Crystal, Space group, Functional, Result
tetragonal FeCu4Au5, P4/mmm, r2SCAN, density of states at the Fermi level 0.36 per eV per atom
La2FePtO6, P-1, r2SCAN+U, bulk modulus B0 157 GPa